{"compound": "Sc₃CoAl₃Si₂", "space_group": "P6̄2m, hexagonal", "method": "DFT (r2SCAN)", "shear modulus [GPa]": 92, "Young's modulus [GPa]": 218}
{"compound": "Mn₃AlC", "space_group": "Pm3̄m, cubic", "method": "DFT (r2SCAN)", "density [g/cm³]": 5.46, "energy above competing phases [meV/atom]": -9, "cohesive energy [eV/atom]": 4.36, "states at Fermi level [per eV per atom]": 0.52}
{"compound": "MnFeO₂", "space_group": "P4̄m2, tetragonal", "method": "r2SCAN+U", "calculated band gap [eV]": 0.1}
{"compound": "NaPt2Se3", "space_group": "R-3m", "method": "hybrid DFT (HSE06)", "calculated least direct gap [eV]": 1.34}